{"formula": "Ru(η5-C5H5)2 adsorbed on clean Ru(0001)", "case": "coverage 0.99 per nm², intact", "xc": "RPA@PBEsol//r2SCAN+rVV10", "remark": "not checked against measurements; partly dissociated, with a bond stretched by over 18%; at best metastable, as a reacted form is lower in r2SCAN+rVV10", "electronic adsorption energy ΔE_ads, exothermic negative [eV]": -0.95}
{"formula": "Ruddlesden-Popper Sr3Ti2O7 with 4 Pb for Sr in 2 formula units", "case": "lowest arrangement found, stress-free, space group C2/m, the ideal Ruddlesden-Popper cell's axes a ≤ b", "xc": "r2SCAN+rVV10", "remark": "not checked against measurements; functionals give different space groups", "a-axis lattice constant [Å]": 3.886, "unit-cell edge length b [Å]": 4.046, "length of lattice vector c [Å]": 20.395, "V/Z [Å^3]": 159.29, "mean metal–anion–metal bridging angle between octahedra [deg]": 172.5, "maximum deviation of the cell angles from 90° [deg]": 6.5}
{"formula": "HCl-dosed m-ZrO2(-111), initially clean, at an uptake of 0.8 HCl nm⁻²", "case": "1.33 nm² cell", "xc": "r2SCAN+rVV10", "average Bader charge on added H atoms coordinated to 1 O [e]": 0.60, "r(H-O), average bond length for added H atoms bonded to 1 O [Å]": 0.965}
{"formula": "second intermediate in the aqueous cleavage of the Si-O bond of Si(OH)-O at a corner of the prism Si6O9, on the edge between its two triangles, whose other corners bear H (a cluster model of SiO2) by HF2⁻", "case": "3 further explicit waters, etchant at 1 mol/L, associative path; at this point: adduct", "xc": "ωB97M-V/SMD//B3LYP-D4", "Wiberg bond order (WBO) of the silicon–oxygen bond to the leaving group": 0.44, "q_IAO(central Si) [e]": 1.87, "q_IAO(leaving O) [e]": -0.97}
{"formula": "gaseous GaMe3(SMe2)⁻", "case": "doublet, in loosely held pieces, anion of: (dimethyl sulfide)trimethylgallium", "xc": "ωB97X-D3(BJ)", "Hirshfeld charge of the gallium atom [e]": 0.34, "Hirshfeld spin on Ga": 0.00}
{"formula": "a-InGaZnO4 (low density, 5.24 g/cc)", "case": "O atom (bonded to 1 In and 2 Ga; to 2 In and 2 Ga without the defect; 3.15 Å from the defect) at an O vacancy (charge +2; the missing O was bonded to 2 In and 2 Zn; nearest metals Zn at 2.3 Å, In at 2.5 Å, Zn at 3.1 Å, Ga at 3.3 Å and In at 3.3 Å)", "xc": "DFT-r2SCAN", "remark": "such values missed their lab check; a learned potential made the glass", "C_Q(¹⁷O) [MHz]": 3.08, "EFG tensor asymmetry": 0.76}
{"formula": "the gas-phase dissociation AlH2(NMe2) → AlH(NMe2) + H", "xc": "PBE0-D3(BJ)//ωB97X-D3(BJ)", "remark": "not checked against measurements", "ΔE_diss(0 K) [eV]": 3.43}
{"formula": "gaseous BiI⁺", "case": "doublet, cation of: bismuth monoiodide", "xc": "ωB97X-D3(BJ)", "Bi–I distance [Å]": 2.606}
{"formula": "clean TiN(100)", "case": "surface Ti atom (bonded to 4 N, and to N of the adsorbate; 0.2 Å below the adsorbate-free surface's top heavy atom; one of 2 alike) beside adsorbed atomic N, coverage 0.86 per nm²", "xc": "r2SCAN+rVV10", "remark": "a bond of the surface opens", "d_min(Ti–N) [Å]": 1.99, "longest Ti-N bond distance [Å]": 2.13, "bond length between surface Ti and adsorbate N [Å]": 2.15}
{"formula": "H-terminated Si(001)-(2×1) under +3.0% in-plane strain", "case": "reaction GeH4(g) + H* → GeH3* + H2(g) (exchange with a surface group; the two bonds swap partners) at a surface Si atom, 2.51 nm² cell", "xc": "r2SCAN+rVV10", "new Ge-Si bond length in the product [Å]": 2.39}
{"formula": "dangling bond of Si3≡C• type near the Al2O3/4H-SiC(0001) interface", "case": "1.0 Å into the 4H-SiC from interface 2, the C face, (000-1), of 4H-SiC against Al2O3, total charge 0, reaction: among the atoms of C• + H2, a step that breaks C-H and Al-H and forms C-H, Al-H and Al-H", "xc": "r2SCAN+rVV10", "remark": "one path at one site in one model; a more direct path may be much lower; an end point may not be fully relaxed; more than one step, with one saddle converged; the path dips below its start; the same calculation in HSE06 missed its lab check", "ΔE‡ (forward) [eV]": 0.22}
{"formula": "Zr5Sn3P", "sg": "P6_3/mcm", "case": "r2SCAN structure", "xc": "r2SCAN + Boltzmann transport with a constant mean free path", "remark": "not checked against measurements", "orbital contribution to the transverse MR ratio (3-axis avg., B·λ = 100 T·nm) [%]": 4.8, "orbital contribution to the transverse MR ratio (3-axis avg., B·λ = 1000 T·nm) [%]": 96, "longitudinal Lorentz-force magnetoresistance Δρ/ρ0 (three-axis mean, B × mean free path = 100 T nm) [%]": 2.3, "longitudinal Lorentz-force magnetoresistance Δρ/ρ0 (three-axis mean, B × mean free path = 1000 T nm) [%]": 30}
{"formula": "P4mm KNbO3(001) slab between two MoO2-terminated SrMoO3(001) electrodes held at the same potential", "case": "17 cation planes thick, ending in KO, cubic perovskite SrMoO3 strained to fit the film, abrupt single-domain model", "xc": "RPBE on r2SCAN+rVV10 geometries", "remark": "the same calculation in r2SCAN+rVV10 missed its lab check; sensitive to the k-mesh; carriers spilled into the film in r2SCAN+rVV10, so barriers and fields reflect a pinned band edge, not the interface; includes any change in the interface's bonding", "change in the interfacial barrier EC − EF on ferroelectric switching (P away from minus toward the electrode) [eV]": 0.43}
{"formula": "porous OSG (SiCOH) with CH3/Si = 2/3 (Si27C18O45H54 cell)", "case": "one Ar atom, at one cell's bottleneck, centred 2.87 Å from the nearest atom of the undisturbed glass, closest contact Ar to H 2.98 Å", "xc": "r2SCAN on r2SCAN+rVV10 geometries", "remark": "not checked against measurements; the glass is a bond-switching model; the top is approximate, as no saddle converged", "gas permeation barrier, taken as the maximum insertion energy along the easiest path through the glass with respect to the free gas [eV]": -0.02, "percolation barrier for diffusion through the glass, measured from the deepest site [eV]": 0.03}
{"formula": "reactant complex of the gas-phase protolysis Rh(Me-amd)(CO)2 + HCl → RhCl(CO)2 + HMe-amd", "case": "singlet; HMe-amd: N,N'-dimethylacetamidine, Me-amd: N,N'-dimethylacetamidinate", "xc": "ωB97X-D3(BJ)", "S − ΣS(free reactants) at 298 K, 1 bar [J/(mol K)]": -132.8, "Hirshfeld fragment charge (first reactant) [e]": 0.14}
{"formula": "4H-SiC", "sg": "P6_3mc", "case": "V(C)–B(Si) pair, 4H polytype, charge +1, on the C site with 4 Si at 1.88 to 1.90 Å and the Si site with 4 C at 1.89 to 1.90 Å, atom: B with 3 C at 1.64 Å, part of the defect", "xc": "r2SCAN ΔSCF", "remark": "such values missed their lab check, which had only other elements", "B 1s XPS chemical shift vs. B on the Si site (q = -1) [eV]": 1.25, "initial-state term of ΔEB(B 1s) (reference: B on the Si site, defect charge -1) [eV]": 1.21, "final-state component of the B 1s CLS (vs. B_Si with q = -1) [eV]": 0.04}